DFT results

| compound | space group | system | method | remark | ΔE vs. ferromagnetic start [meV per Cr atom] |
|---|---|---|---|---|---|
| Cr2OSe | P-4m2 | no spin | LDA+U | doubtful: it includes the strain energy of another functional's geometry | 2932 |